ordered ZnTe₀.₅S₀.₅ (space group Cm) was studied in r²SCAN (remark: no self-trapped carrier was found), where its hole self-trapping energy equals 0.00 eV.

Within r²SCAN, the (0001) surface of Lu2Co3Al (space group R-3m) is found to have a surface energy of 1.64 J m-2.

La₄Al₆O₁₅ (space group C2/c) was studied in HSE, where its computed direct gap Eg^dir equals 6.14 eV, its crystallographic density Dx equals 4.69 g/cm3 and its energy above the convex hull of competing phases equals 93 meV per atom.

AgAuTeSe₃ (space group P2₁/m) was studied in HSE, where its computed energy band gap equals 0.00 eV.

Within r²SCAN, Zr₂CoNi (space group Fm3̄m) is found to have a weighted surface energy of the Wulff shape of 1.782 J m-2, an ECS flatness of 1, an elongation of the Wulff shape of 1, a sphericity (Wulff construction) of 0.94 and a formation energy at a particle size of 5 nm of -0.067 eV/atom.

U₃TiSn₅ (space group P6₃/mcm) was studied in r²SCAN (remark: the magnetic order is undecided), where its maximum local moment m_max equals 2.56 μB, its Js equals 0.11 T, its abs(P(EF)) equals 1 % and its lowest energy among non-FM spin configurations, referenced to FM equals -4 meV per magnetic atom.

Within GGA-PBEsol, Zr₂CoCuSn₂ (space group P4̄m2) is found to have a magnetic moment per atom of 0.00 μB/atom.

Within the study of a defect (r²SCAN+rVV10, against HSE06's band edges, with one trapped carrier's self-interaction removed), interstitial H in W₂NCl₉ (space group P2₁/c) is found to have a defect formation energy for a midgap Fermi level, minimized over the allowed atomic chemical potentials of 0.09 eV.